Simulation summary

- GeSiO4 (space group P21/c, #14), (001) surface, t_film = 9.4 Å: HSE06@PBE calculated Eg (direct) 4.500 eV
- GeSi2N4 (space group P21/m, #11), (100) surface, t_film = 13.5 Å: HSE06@PBE calculated Eg (direct) 3.205 eV
- CuPt-ordered GaAlAs2 (space group R3m, #160): HSE06@PBE calculated Eg (direct) 1.629 eV
- AlAs, (110) surface, t_film = 10.1 Å: HSE06@PBE calculated Eg (direct) 1.984 eV; vs measured: bulk AlAs (F-43m): smallest direct gap 3.02 eV (300 K)